{"formula": "thermal ALD of Ru on Ru(0001) from Ru(Me-amd)2(CO)2, then CH3CH2I, then H2", "case": "doses: 10 Pa for 2 s then 100 Pa for 10 s then 100 Pa for 10 s, with 5 s purges, Me-amd: N,N'-dimethylacetamidinate", "xc": "a mean-field microkinetic model on rev-vdW-DF2 (worse than guessing on published processes)", "remark": "this model missed its lab check; the model has no sink for the precursor's carbon, so any that stays limits growth; no growth of Ru, with solid C favoured; that may be false, as this functional puts deposition too far uphill", "net growth per cycle (GPC) of Ru at 100 °C [atoms/nm²]": 0.00}
{"formula": "interstitial oxygen in amorphous indium gallium zinc oxide (In:Ga:Zn = 1:2:1)", "case": "at a site where it rests at charge 0 as a peroxide ion, with O bonded to Ga at 1.93 Å, Zn at 2.11 Å, and O bonded to Ga at 1.93 Å, In at 2.23 Å", "xc": "HSE06 hybrid DFT", "remark": "a learned potential made the glass; not checked against measurements, and a related check on crystals missed; one site in one model", "charge-state transition level (2−/0) referenced to the VBM [eV]": 1.60}
{"formula": "periclase (magnesium oxide)", "case": "F-on-O substitution (F_O), charge state +1", "xc": "r2SCAN meta-GGA", "nearest-neighbor F–Mg distance (6 Mg atoms) [Å]": 2.20, "spring constant along the F–Mg axis for each of the 6 nearest Mg atoms [eV/Å²]": -0.2}
{"formula": "parallel-stacked bilayer MoSe2 in AbA BcB registry", "case": "+2% equibiaxial strain, bottom-up stacking notation, uppercase anions", "xc": "HSE06 on r2SCAN+rVV10 geometries", "remark": "not checked against measurements", "calculated Eg [eV]": 1.29}
{"formula": "gas-phase reaction SiF3Br → SiF2Br + F", "xc": "PBE0-D3(BJ)", "reactant Si-F distance to the leaving group [Å]": 1.567, "Wiberg-Mayer bond order to the leaving group (total)": 0.69, "relaxed stretching force constant of the bond being broken [N/m]": 604, "Bader charge of the leaving ligand in the reactant [e]": -0.84, "vertical electronic dissociation energy (unrelaxed fragments) [kJ mol⁻¹]": 645}
{"formula": "amorphous In-Ga-O with In:Ga = 1:1", "case": "O atom (bonded to 3 In and 1 Ga; 2.73 Å from the defect) at an O vacancy (charge +2; the missing O was bonded to 3 In and 1 Ga; nearest metals Ga at 2.0 Å, In at 2.3 Å, In at 2.5 Å, In at 2.7 Å and In at 3.3 Å)", "xc": "HSE06 on r2SCAN geometries", "remark": "such values missed their lab check; a learned potential made the glass", "oxygen-17 quadrupolar coupling C_Q [MHz]": -1.25}
{"formula": "Al5W", "sg": "No. 182", "case": "Cl interstitial (Cl_i)", "xc": "RPBE + defect scattering theory", "remark": "not checked against measurements; only the initial slope, as a whole at.% may add far less", "direction-averaged residual resistivity per atomic percent in the dilute limit [μΩ cm per at.%]": 21.0}
{"formula": "dissociation of adsorbed RuH2(PF3)4 into adsorbed RuH2(PF3)3 and PF3 on the Al-terminated RuAl(100) surface", "xc": "harmonic transition-state theory on RPBE//rev-vdW-DF2", "remark": "an adsorbate has partly split; only an estimate, as no saddle converged", "log10 of the backward rate constant in site⁻¹ s⁻¹ at 300 °C and unit coverages": -7.6}
{"formula": "IGZO", "sg": "No. 10", "case": "W-on-In substitution adjacent to a Li-on-Zn substitution (W_In–Li_Zn), ordered cation arrangement, most stable geometry at each charge q", "xc": "HSE06 hybrid DFT", "remark": "the supercell may bias an open shell's anisotropy; not checked against measurements", "formation energy relative to the unstrained crystal at -1.5% hydrostatic volume strain, defect charge 0 [meV]": -86, "E_form(ε_biax = -2%) − E_form(ε_biax = 0), (001) plane, q = 0 [meV]": -87, "formation energy relative to the unstrained crystal at -1% strain under [100] uniaxial stress, defect charge 0 [meV]": 4, "formation energy relative to the unstrained crystal at +1% strain under [100] uniaxial stress, defect charge 0 [meV]": -2}
{"formula": "a-In2O3", "case": "H atom (of a hydroxyl; nearest O at 0.989 and 1.84 Å; its O has In at 2.14 Å (which has 5 O), In at 2.25 Å (6 O)) at interstitial H (charge +1; as a hydroxyl; nearest metals In at 2.7 Å, In at 2.7 Å, In at 2.8 Å, In at 3.1 Å and In at 3.3 Å)", "xc": "HSE06 on r2SCAN geometries", "remark": "such values missed their lab check, which had only other elements; a learned potential made the glass; includes a lasting rearrangement of the glass", "²H quadrupole coupling C_Q (eQV_zz/h) [MHz]": 0.224, "quadrupolar asymmetry": 0.03}
{"formula": "the reaction MoO2Br2* + SiCl3* → MoO2Br* + SiBrCl3* on Si-terminated hexagonal MoSi2(10-11)", "xc": "optB88-vdW//rev-vdW-DF2", "remark": "the same calculation in rev-vdW-DF2 missed its lab check; the surface itself rearranges; a lower path, on which other bonds change too, may exist; further bonds break past the saddle", "barrier height from the separately adsorbed reactants [eV]": 0.94}
{"formula": "4H-silicon carbide", "case": "Cr-on-Si substitution (Cr_Si), 4H polytype, charge +1, spin 1/2, on the hexagonal site of Si, about C1 symmetry, nucleus: Si with 4 C at 1.88 to 1.91 Å, 3.1 Å from the atom with the most spin, mean of 3 alike", "xc": "DD-PBE0 on HSE06 geometries", "remark": "the isotropic part lacks core polarization", "isotropic HFCC of ²⁹Si [MHz]": -15.8, "anisotropic part b of the silicon-29 hyperfine interaction (where A∥ = a + 2b) [MHz]": -1.02}
{"formula": "the reaction Rh(acac)(CO)2* + O* → Rh(acac)(CO)* + CO2* on Rh(111)", "case": "acac: acetylacetonate", "xc": "rev-vdW-DF2", "remark": "this method missed its lab check; the saddle is only one stage's, and another may be higher; DFT didn't follow the whole path", "barrier height from the separately adsorbed reactants [eV]": 1.23}
{"formula": "interstitial H inside the layer of free-standing monolayer InSe", "xc": "r2SCAN+rVV10+SOC", "remark": "one charge is never the lowest in HSE06 (negative U); such values missed their lab check", "charge-state transition level (0/+) referenced to the VBM [eV]": 1.45, "donor ionization energy (0/+) [eV]": 0.60, "(+1/0) charge transition level relative to the vacuum level [eV]": -4.79, "acceptor ionization energy (−/0) [eV]": 1.14, "charge-state transition level (−/0) under the CBM [eV]": 0.90, "(0/-1) charge transition level relative to the vacuum level [eV]": -5.10}
{"formula": "amorphous Al2O3 with 7.2 F atoms/nm²", "case": "O atom (bonded to H and C; donating an H bond to F) of intact adsorbed HCOOH, 0.90 nm⁻² coverage", "xc": "HSE06 ΔSCF on r2SCAN+rVV10 geometries", "remark": "its lab check passed, but had no case like this; one small patch, and a learned potential made the glass; the surface is metastable, as it has a lower form; less sure, as electrons probably drifted into a level that the hole pulls down", "O 1s core-electron binding energy (CEBE) from the adsorbate-free substrate's vacuum level on a scale anchored to one measured line [eV]": 541.45, "ΔBE(O 1s) vs. the substrate peak [eV]": 3.73}
{"formula": "niobium", "sg": "No. 229", "case": "Cd on Nb's site at the coherent twin boundary on (112), after shear displacement parallel to the boundary plane, starting from the ideal structure", "xc": "PBEsol on r2SCAN geometries", "remark": "not checked against measurements; the reference site may not be converged", "segregation energy at the site closest to the fault plane (negative = bound) [eV]": -0.067}